Compound; Symmetry; Theory; Result
BaCaSnSb₂; Cmc2₁; r²SCAN+rVV10; "elastic constant (C11) 59.8 GPa; elastic constant (C12) 29.8 GPa; elastic constant (C13) 25.9 GPa; elastic constant (C22) 51.7 GPa; elastic constant (C23) 18.5 GPa; elastic constant (C33) 41.7 GPa"
Y₃Ni₂Rh₂Si₄; Immm; DFT-r2SCAN; "elastic constant (C44) 64.1 GPa; elastic constant (C55) 69.5 GPa; elastic constant (C66) 93.1 GPa"
Hf3ZrN4; Pm-3m; DFT-r2SCAN; "elastic constant (C11) 599 GPa; elastic constant (C12) 118 GPa; elastic constant (C44) 127 GPa"
TaNb₂Mo; I4/mmm; DFT-r2SCAN; "elastic constant (C11) 261 GPa; elastic constant (C12) 202 GPa; elastic constant (C13) 148 GPa; elastic constant (C33) 293 GPa; elastic constant (C44) 34.4 GPa; elastic constant (C66) 70.4 GPa"
AlCrGeO₆; P4₂nm; r²SCAN+U; "elastic constant (C11) 326 GPa; elastic constant (C12) 197 GPa; elastic constant (C13) 158 GPa; elastic constant (C33) 509 GPa; elastic constant (C44) 157 GPa; elastic constant (C66) 236 GPa"
Ag₂CdSiTe₂Se₂; C2; r²SCAN+rVV10; "elastic constant (C44) 19.5 GPa; elastic constant (C55) 12.9 GPa; elastic constant (C66) 18.8 GPa; elastic constant (C15) -2.1 GPa; elastic constant (C25) 1.6 GPa; elastic constant (C35) 6.8 GPa"
Ta₄GeB; P4/mcc; DFT-r2SCAN; "elastic constant (C11) 409 GPa; elastic constant (C12) 137 GPa; elastic constant (C13) 153 GPa; elastic constant (C33) 385 GPa; elastic constant (C44) 163 GPa; elastic constant (C66) 165 GPa"
Pt₅Ga; C2/m; DFT-r2SCAN; elastic constant (C46) -10.1 GPa
SrRh2Zn; R-3m; DFT-r2SCAN; "elastic constant (C11) 208 GPa; elastic constant (C12) 88.5 GPa; elastic constant (C13) 17.6 GPa; elastic constant (C33) 118 GPa; elastic constant (C44) 9.5 GPa; elastic constant (C14) -0.9 GPa"
LaY2Si4; Immm; DFT-r2SCAN; "elastic constant (C11) 179 GPa; elastic constant (C12) 73.0 GPa; elastic constant (C13) 29.5 GPa; elastic constant (C22) 148 GPa; elastic constant (C23) 48.3 GPa; elastic constant (C33) 204 GPa"
ScPdAu₆; C2/m; DFT-r2SCAN; "elastic constant (C11) 194 GPa; elastic constant (C12) 139 GPa; elastic constant (C13) 117 GPa; elastic constant (C22) 176 GPa; elastic constant (C23) 125 GPa; elastic constant (C33) 204 GPa"
Sr2CaLaSe4; P2/m; r²SCAN+rVV10; elastic constant (C46) 16.8 GPa
Li2AuSn2; I41/amd; DFT-r2SCAN; "elastic constant (C11) 96.6 GPa; elastic constant (C12) 27.7 GPa; elastic constant (C13) 45.2 GPa; elastic constant (C33) 66.5 GPa; elastic constant (C44) 35.3 GPa; elastic constant (C66) 15.5 GPa"
Y₈C₃OS₃; R-3m; DFT-r2SCAN; "elastic constant (C11) 207 GPa; elastic constant (C12) 57.2 GPa; elastic constant (C13) 59.9 GPa; elastic constant (C33) 182 GPa; elastic constant (C44) 82.3 GPa; elastic constant (C14) -17.5 GPa"
Sc₃Bi; I4/mmm; DFT-r2SCAN; "elastic constant (C11) 101 GPa; elastic constant (C12) 71.4 GPa; elastic constant (C13) 28.0 GPa; elastic constant (C33) 123 GPa; elastic constant (C44) 42.7 GPa; elastic constant (C66) 70.7 GPa"
monoclinic lanthanum orthotantalate; -; DFT-r2SCAN; "elastic constant (C11) 185 GPa; elastic constant (C12) 85.4 GPa; elastic constant (C13) 76.3 GPa; elastic constant (C22) 280 GPa; elastic constant (C23) 129 GPa; elastic constant (C33) 259 GPa"
Ca₂PtCu; P2₁/m; DFT-r2SCAN; "elastic constant (C11) 85.6 GPa; elastic constant (C12) 43.4 GPa; elastic constant (C13) 32.6 GPa; elastic constant (C22) 90.9 GPa; elastic constant (C23) 40.0 GPa; elastic constant (C33) 77.3 GPa"
Ba₃AlS₄Cl; Pnma; r²SCAN+rVV10; "elastic constant (C11) 71.6 GPa; elastic constant (C12) 29.6 GPa; elastic constant (C13) 29.0 GPa; elastic constant (C22) 93.3 GPa; elastic constant (C23) 35.3 GPa; elastic constant (C33) 67.7 GPa"
Ta2W; C2/m; DFT-r2SCAN; elastic constant (C46) -7.0 GPa
Ba₂Ga₂Ge; C2/m; DFT-r2SCAN; "elastic constant (C11) 63.0 GPa; elastic constant (C12) 20.8 GPa; elastic constant (C13) 21.1 GPa; elastic constant (C22) 68.2 GPa; elastic constant (C23) 22.5 GPa; elastic constant (C33) 55.7 GPa"
C₂₆H₁₀F₂N₄S₂; P-1; r²SCAN+rVV10; "elastic constant (C44) 10.0 GPa; elastic constant (C55) 6.7 GPa; elastic constant (C66) 9.0 GPa; elastic constant (C14) -0.5 GPa; elastic constant (C15) 1.3 GPa; elastic constant (C16) -2.4 GPa"
ordered Mg₀.₂Zn₀.₈Se; P3m1; DFT-r2SCAN; "elastic constant (C11) 97.9 GPa; elastic constant (C12) 46.4 GPa; elastic constant (C13) 36.1 GPa; elastic constant (C33) 117 GPa; elastic constant (C44) 20.8 GPa; elastic constant (C14) -0.3 GPa"
ordered Hf₁.₅Ti₀.₅Rh; P4/mmm; DFT-r2SCAN; "elastic constant (C11) 222 GPa; elastic constant (C12) 131 GPa; elastic constant (C13) 112 GPa; elastic constant (C33) 234 GPa; elastic constant (C44) 55.7 GPa; elastic constant (C66) 66.5 GPa"
C4H12CoN2O6S2; P21/c; r²SCAN+rVV10; elastic constant (C46) 4.6 GPa
B₈O; Pm; DFT-r2SCAN; "elastic constant (C11) 494 GPa; elastic constant (C12) 48.2 GPa; elastic constant (C13) 88.5 GPa; elastic constant (C22) 519 GPa; elastic constant (C23) 114 GPa; elastic constant (C33) 437 GPa"
Ta2CrRu5B2; P4/mbm; DFT-r2SCAN; "elastic constant (C11) 495 GPa; elastic constant (C12) 205 GPa; elastic constant (C13) 176 GPa; elastic constant (C33) 466 GPa; elastic constant (C44) 164 GPa; elastic constant (C66) 166 GPa"
CaScPdPt; F-43m; DFT-r2SCAN; "elastic constant (C11) 141 GPa; elastic constant (C12) 80.5 GPa; elastic constant (C44) 32.2 GPa"
C8H6Br2HgN4; P21/c; r²SCAN+rVV10; elastic constant (C46) 0.1 GPa
Y3Ru2Cu; P4/mmm; DFT-r2SCAN; "elastic constant (C11) 182 GPa; elastic constant (C12) 42.8 GPa; elastic constant (C13) 70.7 GPa; elastic constant (C33) 138 GPa; elastic constant (C44) 38.4 GPa; elastic constant (C66) 33.2 GPa"
Hf2Al6Si; C2/m; DFT-r2SCAN; "elastic constant (C44) 96.7 GPa; elastic constant (C55) 75.4 GPa; elastic constant (C66) 65.8 GPa; elastic constant (C15) 5.8 GPa; elastic constant (C25) -5.2 GPa; elastic constant (C35) 9.9 GPa"
SrLa₂In₆; P6/mmm; DFT-r2SCAN; "elastic constant (C11) 107 GPa; elastic constant (C12) 30.6 GPa; elastic constant (C13) 36.6 GPa; elastic constant (C33) 46.7 GPa; elastic constant (C44) 41.9 GPa"
TiSiTe₆; C2/m; r²SCAN+rVV10; "elastic constant (C11) 31.0 GPa; elastic constant (C12) 11.4 GPa; elastic constant (C13) 10.9 GPa; elastic constant (C22) 93.9 GPa; elastic constant (C23) 16.9 GPa; elastic constant (C33) 49.9 GPa"